First-principles data

PBEsol predicts that Ni5Au4 (I4/mmm) has a magnetization M of 0.2 μ_B/atom.
LDA predicts that the point defect V_{Pt}^× (8-fold site) in SrPt5 (P6/mmm, No. 191) (calculated in a cell of 36 atoms) has a DOS within ~0.4 eV of E_F of 0.756 states/eV per atom.
PBEsol gives YFeC (P42/mmc) a DOS within ~0.4 eV of E_F of 0.765 states/eV per atom, a spin polarisation near the Fermi level of -32.92 % and a maximum site-projected spin moment of 1.218 μB.
r²SCAN predicts that Co5Pt3Ge4 (Pm, No. 6) has a mass density of 12.27 g/cm³, an average nearest-neighbor distance of 2.447 Å, a lattice constant a of 5.133 Å, a unit-cell parameter b of 3.900 Å, a unit-cell parameter c of 7.911 Å and a conventional unit cell angle β of 90.36 °.
PBEsol predicts that a neutral Ti vacancy (site 1 of 2) in Ti6CuAl (P-6m2) (24-atom cell) has a DOS within ~0.4 eV of E_F of 1.356 states/eV per atom.
MS-PBEl predicts that a freestanding sheet of HfZrTi2Se8 (C2/m, No. 12) (N = 2 layers) (remark: doubtful: the gap is so narrow that the bands may be crossed or inverted) has a calculated band gap E_g of 0.1 eV.
LDA predicts that the (100) surface of InGa4Al (C2/m) (10.2 Å film) (remark: doubtful: it includes the strain energy of another functional's geometry) has a surface energy σ of 0.7 J m⁻².
LDA predicts that the point defect As_{Te} (site 1 of 4) in ZrSeTe (Cm, No. 8) (1 out of 12) has a DOS within ~0.4 eV of E_F of 0.223 states/eV per atom.